Calculated properties

With r²SCAN+rVV10, we obtain for a short-circuited W(110)/wurtzite Al0.67Sc0.33N(0001)/W(110) capacitor (8 cation planes thick, ordered alloy with zigzag chains of the rarer cation, bcc W strained to fit the film, abrupt single-domain model, with 2/3 N added for each outermost cation at its top interface, polarized away from the top interface, at the interface that the polarization points toward) (remark: not checked against measurements; an electrode reconstructed) a Sc(film)–W(electrode) contacts per unit interface area of 18.1 per nm², a shortest Sc(film)–W(electrode) distance of 2.80 Å and an average contact length d_avg from scandium in the film to tungsten in the electrode of 3.53 Å.